DFT results

crystal & symmetry & system & functional & remark & result \\
\hline
Y3MgO & Pm-3m, No. 221 & - & HSE06 hybrid DFT & - & near-Fermi-level density of states (DOS, window half-width ≈ 0.4 eV) 0.450 states/eV per atom \\
Ga7NAs6 & R3m, No. 160 & - & PET-OMat-S (machine-learned potential) & - & heat of formation -0.2 eV atom⁻¹ \\
WMoO5 & Amm2, No. 38 & - & r2SCAN meta-GGA & - & average volume per atom 13 Å³/atom \\
NbMo7 & P4/mmm & - & PET-OMat-S (machine-learned potential) & - & average volume per atom 16 Å³/atom \\
Ni3Co & I4/mmm, No. 139 & - & DFT (PBEsol) & - & lowest optical-branch frequency at the BZ center (negative for an imaginary mode) 217.4 cm⁻¹ \\
Ti2In2O7 & C2/m, No. 12 & under biaxial strain of -3% in the (001) plane, other dimensions fixed & MACE-MPA-0 (machine-learned potential) & without LO-TO splitting & ω_max(Γ) 879 cm⁻¹ \\
RhVNb2 & P4/mmm, No. 123 & - & rVV10 & - & average volume per atom 16 Å³/atom \\
RhIr2V & P4/mmm, No. 123 & +2% isotropic strain within the (110) plane & DFT (PBEsol) & - & lowest optical-branch frequency at the BZ center (negative for an imaginary mode) 83.34 cm⁻¹ \\
SnInPSe & P3m1 & - & rev-vdW-DF2 & without LO-TO splitting & ω_max(Γ) 289 cm⁻¹ \\
Ge4SnSSe4 & R3m, No. 160 & - & DFT (PBEsol) & - & lowest optical-branch frequency at the BZ center (negative for an imaginary mode) 45.60 cm⁻¹ \\
NbS2Br2 & P-1, No. 2 & - & HSE06+D3(BJ) & without LO-TO splitting & ω_max(Γ) 620 cm⁻¹ \\
Al2Rh3PdTa2 & I4mm, No. 107 & - & SCAN+rVV10 & - & near-Fermi-level density of states (DOS, window half-width ≈ 0.4 eV) 0.356 states/eV per atom; energy relative to the composition-weighted average of TaRh2Al and TaPd2Al in their P4/mmm forms -14.27 meV atom⁻¹ \\